Computed values

TiO₂ (anatase), single-domain (101) film, 0% epitaxial strain, I41/amd phase, parent anatase axes, T = 0 K, fixed strain by LDA (remark: the same calculation in r2SCAN+rVV10 missed its lab check) → large-signal out-of-plane permittivity over ±1 MV/cm 49.6, P(1 MV/cm) − P(0) along the film normal 4.30 μC/cm², dielectric energy storage density under a field of 1 MV/cm perpendicular to the film 2.14 J/cm³
Y-substituted perovskite SrHfO₃ (1 Y_Hf + 1 H_i per 8 f.u.), most stable configuration found, fully relaxed, P1 symmetry, pseudocubic a ≤ b ≤ c, clamped single-domain values at 0 K by r²SCAN+rVV10 with PBEsol's Born charges and ε∞ (remark: not checked against measurements) → relative permittivity εr in the c direction from the D–E chord between ±1 MV/cm 31.0, induced polarization P_ind at E = 1 MV/cm (along c, stiffer polarity) 2.58 μC/cm², stored energy per unit volume at 1 MV/cm applied along c in the stiffer sense 1.28 J/cm³, electric polarisation induced by a 1 MV/cm field in the more polarisable sense of the c axis 2.74 μC/cm², stored energy density at 1 MV/cm along c (softer field polarity) 1.39 J/cm³
(100) TiO₂/GeO₂ SL (anatase), 1 and 1 cation planes in turn, stress-free, space group P21/m, the ideal anatase cell's axes, single domain at 0 K and fixed strain by r²SCAN+rVV10 with PBEsol's Born charges and ε∞ (remark: this method missed its lab check) → cross-plane relative permittivity εr between applied fields of ±1 MV/cm 19.9, dielectric polarisation induced along the layer normal by a 1 MV cm⁻¹ field 1.68 μC/cm², volumetric energy density on charging to 1 MV cm⁻¹ perpendicular to the layer planes 0.84 J/cm³
rutile TiO₂ codoped with 1 W_Ti and 2 N_O per 8 f.u., minimum-energy arrangement among those tried, cell and ions relaxed to zero stress, Cm, a ≤ b along the undistorted rutile axes, single-domain state, fixed cell, 0 K by PBEsol (remark: the same calculation in r2SCAN+rVV10 missed its lab check; the cell is polar, so this may be a frozen ferroelectric's response; undoped rutile TiO2 comes out much too soft) → relative permittivity εr in the c direction from the D–E chord between ±1 MV/cm 229, induced polarization P_ind at E = 1 MV/cm (along c, stiffer polarity) 17.03 μC/cm², stored energy per unit volume at 1 MV/cm applied along c in the stiffer sense 6.57 J/cm³, electric polarisation induced by a 1 MV/cm field in the more polarisable sense of the c axis 23.30 μC/cm², stored energy density at 1 MV/cm along c (softer field polarity) 11.89 J/cm³
perovskite CaTiO₃ with 2 Ti replaced by Zr in a supercell of 8 formula units, one stress-free quasi-random supercell, space group: P21, pseudocubic axes: a ≤ b ≤ c, single domain, temperature: 0 K, strain: fixed by r²SCAN+rVV10 with PBEsol's Born charges and ε∞ (remark: this method missed its lab check; functionals give different space groups; r2SCAN+rVV10 overestimates undoped CaTiO3's permittivity) → dielectric constant along a between fields of ±1 MV/cm 129, Pa(1 MV/cm) − Pa(0) 11.36 μC/cm², volumetric energy density on charging to 1 MV cm⁻¹ along a 3.66 J/cm³
perovskite-structured BaTiO₃, (001) film at -1% biaxial strain, space group Cm, pseudocubic axes a ≤ b, single domain at 0 K and fixed strain by r²SCAN+rVV10 with PBEsol's Born charges and ε∞ (remark: this method missed its lab check; functionals give different space groups; the cell is polar, so this may be a frozen ferroelectric's response) → large-signal out-of-plane permittivity over ±1 MV/cm 29.1, P_ind normal to the film (E = 1 MV/cm, stiffer sense) 2.38 μC/cm², energy-storage density W at 1 MV/cm normal to the film in the stiffer sense 1.17 J/cm³
perovskite CaTiO₃ with 4 Ti replaced by Hf in a supercell of 8 formula units, one stress-free quasi-random supercell, space group: P1, pseudocubic axes: a ≤ b ≤ c, single domain, temperature: 0 K, strain: fixed by r²SCAN+rVV10 with PBEsol's Born charges and ε∞ (remark: this method missed its lab check; the cell is polar, so this may be a frozen ferroelectric's response; r2SCAN+rVV10 overestimates undoped CaTiO3's permittivity) → dielectric constant along a between fields of ±1 MV/cm 49.8, induced dipole moment per unit volume along a at 1 MV/cm (stiffer bias polarity) 4.16 μC/cm², energy storage density at 1 MV/cm along the a axis, in the stiffer sense 2.06 J/cm³, polarization change ΔP along a under 1 MV/cm applied in the dielectrically softer sense 4.47 μC/cm², energy-storage density W at E = 1 MV/cm (E ∥ a, softer sense) 2.26 J/cm³
Sc-substituted perovskite SrTiO₃ (1 Sc_Ti + 1 H_i per 8 f.u.), most stable configuration found, fully relaxed, P1 symmetry, pseudocubic a ≤ b ≤ c, clamped single-domain values at 0 K by r²SCAN+rVV10 with PBEsol's Born charges and ε∞ (remark: this method missed its lab check; the cell is polar, so this may be a frozen ferroelectric's response; omits the quantum motion that keeps real SrTiO3 non-polar) → effective dielectric constant along the b axis over a ±1 MV/cm field range 133, b-axis induced polarization at E = 1 MV/cm (stiffer bias polarity) 10.80 μC/cm², stored energy density ∫E dP from 0 to 1 MV/cm along b, on the stiffer side of the P–E curve 3.69 J/cm³, change in polarization on applying 1 MV/cm along the softer of the ±b directions 12.57 μC/cm², dielectric energy density at 1 MV/cm applied in the more easily polarised sense of the b axis 4.09 J/cm³
rocksalt MgO with 1 Mg replaced by Be in a supercell of 16 formula units, single-domain R3m phase at 0 K, strain fixed at the stress-free geometry, pseudocubic a ≤ b ≤ c by PBEsol (remark: not checked against measurements; r2SCAN+rVV10 misses the rise in permittivity seen in real (Be,Mg)O films) → relative permittivity εr in the c direction from the D–E chord between ±1 MV/cm 10.5, induced polarization along c at 1 MV/cm 0.84 μC/cm², ESD at 1 MV/cm along c 0.42 J/cm³
rutile TiO₂ with 1 Ti replaced by In and 1 by V in a supercell of 8 formula units, lowest-energy configuration found, relaxed to zero stress, space group P1, ideal rutile axes with a ≤ b, single domain at 0 K and constant strain by PBEsol (remark: the same calculation in r2SCAN+rVV10 missed its lab check; the cell is polar, so this may be a frozen ferroelectric's response; undoped rutile TiO2 comes out much too soft) → relative permittivity εr in the c direction from the D–E chord between ±1 MV/cm 70.7, induced polarization P_ind at E = 1 MV/cm (along c, stiffer polarity) 6.14 μC/cm², stored energy per unit volume at 1 MV/cm applied along c in the stiffer sense 3.03 J/cm³, electric polarisation induced by a 1 MV/cm field in the more polarisable sense of the c axis 6.21 μC/cm², stored energy density at 1 MV/cm along c (softer field polarity) 3.07 J/cm³
rutile TiO2 with 1 Mg for Ti and 1 interstitial Mg in 16 formula units, lowest arrangement found, stress-free, space group Cm, the ideal rutile cell's axes a ≤ b, single domain at 0 K and fixed strain by LDA (remark: the same calculation in r2SCAN+rVV10 missed its lab check; the rutile cell can't hold a distortion that may lower it; undoped rutile TiO2 comes out much too soft) → relative permittivity εr in the c direction from the D–E chord between ±1 MV/cm 85.3, induced polarization along c at 1 MV/cm 7.47 μC/cm², ESD at 1 MV/cm along c 3.73 J/cm³
TiO₂:Y,H (rutile, 1 Y_Ti + 1 H_i in 16 f.u.), lowest-energy configuration found, relaxed to zero stress, space group P1, ideal rutile axes with a ≤ b, single domain at 0 K and constant strain by LDA (remark: the same calculation in r2SCAN+rVV10 missed its lab check; the rutile cell can't hold a distortion that may lower it; the cell is polar, so this may be a frozen ferroelectric's response; undoped rutile TiO2 comes out much too soft) → relative permittivity εr in the c direction from the D–E chord between ±1 MV/cm 230, induced polarization P_ind at E = 1 MV/cm (along c, stiffer polarity) 16.15 μC/cm², stored energy per unit volume at 1 MV/cm applied along c in the stiffer sense 7.38 J/cm³, electric polarisation induced by a 1 MV/cm field in the more polarisable sense of the c axis 24.44 μC/cm², stored energy density at 1 MV/cm along c (softer field polarity) 10.97 J/cm³
anatase TiO2 with 2 Al for Ti and 1 O vacancy in 8 formula units, lowest arrangement found, (101) film at 0% biaxial strain, space group P-1, the ideal anatase cell's axes, single domain at 0 K and fixed strain by LDA (remark: the same calculation in r2SCAN+rVV10 missed its lab check; the anatase cell is partly reconstructed; for one orientation of the dopants; its symmetry isn't settled) → large-signal out-of-plane permittivity over ±1 MV/cm 16.2, P(1 MV/cm) − P(0) along the film normal 1.35 μC/cm², dielectric energy storage density under a field of 1 MV/cm perpendicular to the film 0.68 J/cm³
perovskite-structured RbTaO₃, stress-free, space group Pm-3m, pseudocubic axes a ≤ b ≤ c, single domain at 0 K and fixed strain by LDA (remark: the same calculation in r2SCAN+rVV10 missed its lab check; functionals disagree on whether it's polar; the soft mode is very sensitive to the pseudopotentials) → relative permittivity εr in the c direction from the D–E chord between ±1 MV/cm 171, induced polarization along c at 1 MV/cm 15.03 μC/cm², ESD at 1 MV/cm along c 4.30 J/cm³
8-formula-unit CaTiO₃ perovskite supercell with 1 La substituted for Ca and 1 Ga for Ti, one stress-free quasi-random supercell, space group: P1, pseudocubic axes: a ≤ b ≤ c, single domain, temperature: 0 K, strain: fixed by LDA (remark: the same calculation in r2SCAN+rVV10 missed its lab check; the cell is polar, so this may be a frozen ferroelectric's response; r2SCAN+rVV10 overestimates undoped CaTiO3's permittivity) → relative permittivity εr in the c direction from the D–E chord between ±1 MV/cm 101, induced polarization P_ind at E = 1 MV/cm (along c, stiffer polarity) 8.26 μC/cm², stored energy per unit volume at 1 MV/cm applied along c in the stiffer sense 3.75 J/cm³, electric polarisation induced by a 1 MV/cm field in the more polarisable sense of the c axis 9.45 μC/cm², stored energy density at 1 MV/cm along c (softer field polarity) 4.28 J/cm³
rutile-type TiO₂–GeO₂ superlattice with (100) interfaces, layers alternately 7 and 1 cation planes thick, stress-free, space group P2/m, axes in the ideal rutile setting, mechanically clamped single-domain response at 0 K by PBEsol (remark: the same calculation in r2SCAN+rVV10 missed its lab check; undoped rutile TiO2 comes out much too soft) → cross-plane relative permittivity εr between applied fields of ±1 MV/cm 96.1, dielectric polarisation induced along the layer normal by a 1 MV cm⁻¹ field 8.42 μC/cm², volumetric energy density on charging to 1 MV cm⁻¹ perpendicular to the layer planes 4.18 J/cm³
oxygen-deficient B-doped rutile TiO₂ (2 Ti-site B and 1 O vacancy in 16 f.u.), lowest-energy configuration found, relaxed to zero stress, space group P1, ideal rutile axes with a ≤ b, single domain at 0 K and constant strain by PBEsol (remark: the same calculation in r2SCAN+rVV10 missed its lab check; the cell is polar, so this may be a frozen ferroelectric's response; undoped rutile TiO2 comes out much too soft) → relative permittivity εr in the c direction from the D–E chord between ±1 MV/cm 98.5, induced polarization P_ind at E = 1 MV/cm (along c, stiffer polarity) 8.42 μC/cm², stored energy per unit volume at 1 MV/cm applied along c in the stiffer sense 4.14 J/cm³, electric polarisation induced by a 1 MV/cm field in the more polarisable sense of the c axis 8.84 μC/cm², stored energy density at 1 MV/cm along c (softer field polarity) 4.40 J/cm³
TiO₂:Y,H (rutile, 2 Y_Ti + 2 H_i in 8 f.u.), lowest arrangement found, stress-free, space group Ima2, the ideal rutile cell's axes a ≤ b, single domain at 0 K and fixed strain by r²SCAN+rVV10 with PBEsol's Born charges and ε∞ (remark: this method missed its lab check; undoped rutile TiO2 comes out much too soft) → relative permittivity εr in the c direction from the D–E chord between ±1 MV/cm 56.9, induced polarization along c at 1 MV/cm 4.95 μC/cm², ESD at 1 MV/cm along c 2.47 J/cm³
TiO₂:Pb,H (rutile, 1 Pb_Ti + 2 H_i in 8 f.u.), minimum-energy arrangement among those tried, cell and ions relaxed to zero stress, Cm, a ≤ b along the undistorted rutile axes, single-domain state, fixed cell, 0 K by r²SCAN+rVV10 with PBEsol's Born charges and ε∞ (remark: this method missed its lab check; undoped rutile TiO2 comes out much too soft) → effective dielectric constant along the b axis over a ±1 MV/cm field range 41.9, b-axis induced polarization at E = 1 MV/cm (stiffer bias polarity) 3.56 μC/cm², stored energy density ∫E dP from 0 to 1 MV/cm along b, on the stiffer side of the P–E curve 1.76 J/cm³, change in polarization on applying 1 MV/cm along the softer of the ±b directions 3.69 μC/cm², dielectric energy density at 1 MV/cm applied in the more easily polarised sense of the b axis 1.84 J/cm³
perovskite SrTiO₃ with 1 substitutional W_Ti and 1 V_Sr in 4 formula units, most stable configuration found, fully relaxed, P1 symmetry, pseudocubic a ≤ b ≤ c, clamped single-domain values at 0 K by LDA (remark: the same calculation in r2SCAN+rVV10 missed its lab check; the cell is polar, so this may be a frozen ferroelectric's response; omits the quantum motion that keeps real SrTiO3 non-polar) → dielectric constant along a between fields of ±1 MV/cm 147, induced dipole moment per unit volume along a at 1 MV/cm (stiffer bias polarity) 12.10 μC/cm², energy storage density at 1 MV/cm along the a axis, in the stiffer sense 5.34 J/cm³, polarization change ΔP along a under 1 MV/cm applied in the dielectrically softer sense 13.82 μC/cm², energy-storage density W at E = 1 MV/cm (E ∥ a, softer sense) 6.05 J/cm³